Task: estimate the SevenNet-0 (machine-learned potential) result for rhombohedral Al7PAs6 [R3m].
Answer: average volume per atom 23 Å³ per atom